{"compound": "ordered Sn0.5Ge0.5Se0.25Te0.75", "space_group": "No. 65", "method": "PET-OMAD-S (machine-learned potential)", "mean atomic volume [Å^3/atom]": 27.2}